Compound; Space group; Theory; Result
ZnCrTiS4; Imma; DFT-r2SCAN; "abs(CQ) for Cr 1.88 MHz; highest zero-field quadrupole resonance frequency of the Cr nuclei 0.973 MHz; electric field gradient Vzz at Ti -6.28 ×10²¹ V/m²; asymmetry parameter η of the Ti EFG tensor 0.10; abs(CQ) for Ti 37.5 MHz; highest zero-field quadrupole resonance frequency of the Ti nuclei 8.03 MHz"
In5CuPtSr; Imm2; DFT-r2SCAN; "abs(CQ) for Cu 6.08 MHz; highest zero-field quadrupole resonance frequency of the Cu nuclei 3.17 MHz"
Y5Al2Bi; I4/mcm; DFT-r2SCAN; "abs(CQ) for Bi 191 MHz; highest zero-field quadrupole resonance frequency of the Bi nuclei 31.8 MHz"
ZnLaAsN; R3m; DFT-r2SCAN; "abs(CQ) for Zn 25.5 MHz; highest zero-field quadrupole resonance frequency of the Zn nuclei 7.65 MHz; electric field gradient Vzz at As -21.5 ×10²¹ V/m²; asymmetry parameter η of the As EFG tensor 0.00; abs(CQ) for As 162 MHz; highest zero-field quadrupole resonance frequency of the As nuclei 80.8 MHz"
MnPdAu2; I-4m2; DFT-r2SCAN; "abs(CQ) for Pd 45.1 MHz; highest zero-field quadrupole resonance frequency of the Pd nuclei 13.5 MHz"
BaMgPtZn2; Imm2; DFT-r2SCAN; "abs(CQ) for Mg 4.48 MHz; highest zero-field quadrupole resonance frequency of the Mg nuclei 1.19 MHz"
SnMgNa2; P6_3/mmc; DFT-r2SCAN; "abs(CQ) for Mg 14.2 MHz; highest zero-field quadrupole resonance frequency of the Mg nuclei 4.27 MHz; electric field gradient Vzz at Sn 4.76 ×10²¹ V/m²; asymmetry parameter η of the Sn EFG tensor 0.00"
CsRbHgBr4; P21/m; r2SCAN+rVV10; "abs(CQ) for Rb 9.59 MHz; highest zero-field quadrupole resonance frequency of the Rb nuclei 4.93 MHz"
La6Ge2Se3S; C2/m; r2SCAN+rVV10; "abs(CQ) for S 1.97 MHz; highest zero-field quadrupole resonance frequency of the S nuclei 0.997 MHz"
InIr2B2; I4/mmm; DFT-r2SCAN; "abs(CQ) for B 1.26 MHz; highest zero-field quadrupole resonance frequency of the B nuclei 0.630 MHz"
ReSmBa2O6; Fm-3m; DFT-r2SCAN; "abs(CQ) for O 1.01 MHz; highest zero-field quadrupole resonance frequency of the O nuclei 0.303 MHz"
TaSrF6; R-3m; DFT-r2SCAN; "abs(CQ) for Ta 1022 MHz; highest zero-field quadrupole resonance frequency of the Ta nuclei 219 MHz; electric field gradient Vzz at F 6.39 ×10²¹ V/m²; asymmetry parameter η of the F EFG tensor 0.35"
GaPtScGe; Amm2; DFT-r2SCAN; "abs(CQ) for Ge 18.1 MHz; highest zero-field quadrupole resonance frequency of the Ge nuclei 2.91 MHz"
AlZn11Sc; C2/m; DFT-r2SCAN; "abs(CQ) for Al 1.62 MHz; highest zero-field quadrupole resonance frequency of the Al nuclei 0.482 MHz"
CsRbAuH3; P63/mmc; DFT-r2SCAN; "abs(CQ) for Rb 4.21 MHz; highest zero-field quadrupole resonance frequency of the Rb nuclei 2.10 MHz; electric field gradient Vzz at H 0.90 ×10²¹ V/m²; asymmetry parameter η of the H EFG tensor 0.17; abs(CQ) for H 0.062 MHz; highest zero-field quadrupole resonance frequency of the H nuclei 0.049 MHz"
Pt2MgScSr; I-4m2; DFT-r2SCAN; "abs(CQ) for Sc 10.4 MHz; highest zero-field quadrupole resonance frequency of the Sc nuclei 2.23 MHz; electric field gradient Vzz at Mg 0.63 ×10²¹ V/m²; asymmetry parameter η of the Mg EFG tensor 0.00; abs(CQ) for Mg 3.03 MHz; highest zero-field quadrupole resonance frequency of the Mg nuclei 0.908 MHz"
Ni4HfB4; P4_2/nmc; DFT-r2SCAN; "abs(CQ) for Ni 7.86 MHz; highest zero-field quadrupole resonance frequency of the Ni nuclei 3.94 MHz; electric field gradient Vzz at B -0.91 ×10²¹ V/m²; asymmetry parameter η of the B EFG tensor 0.04; abs(CQ) for B 0.889 MHz; highest zero-field quadrupole resonance frequency of the B nuclei 0.445 MHz"
Nb2Ti2Cu3O12; C2/m; r2SCAN+U; "abs(CQ) for Nb 21.7 MHz; highest zero-field quadrupole resonance frequency of the Nb nuclei 3.36 MHz"
TiNiPd6; P4/mmm; DFT-r2SCAN; "abs(CQ) for Ni 7.87 MHz; highest zero-field quadrupole resonance frequency of the Ni nuclei 3.94 MHz"
Ir3Ru2Ni; C2/m; DFT-r2SCAN; "abs(CQ) for Ru 36.7 MHz; highest zero-field quadrupole resonance frequency of the Ru nuclei 10.8 MHz"
C5HBrClN3S; P21/c; r2SCAN+rVV10; "abs(CQ) for S 32.7 MHz; highest zero-field quadrupole resonance frequency of the S nuclei 16.4 MHz; electric field gradient Vzz at Br 79.1 ×10²¹ V/m²; asymmetry parameter η of the Br EFG tensor 0.11; abs(CQ) for Br 590 MHz; highest zero-field quadrupole resonance frequency of the Br nuclei 296 MHz"
NaGaNbP3O12; R3c; DFT-r2SCAN; "abs(CQ) for Ga 0.783 MHz; highest zero-field quadrupole resonance frequency of the Ga nuclei 0.391 MHz; electric field gradient Vzz at Nb -0.34 ×10²¹ V/m²; asymmetry parameter η of the Nb EFG tensor 0.00; abs(CQ) for Nb 2.65 MHz; highest zero-field quadrupole resonance frequency of the Nb nuclei 0.442 MHz"
ZrTl2I4Br2; C2/m; r2SCAN+rVV10; "abs(CQ) for Br 65.1 MHz; highest zero-field quadrupole resonance frequency of the Br nuclei 32.6 MHz"
Ga2BiCaO6; R3; DFT-r2SCAN; "abs(CQ) for Bi 55.6 MHz; highest zero-field quadrupole resonance frequency of the Bi nuclei 9.26 MHz"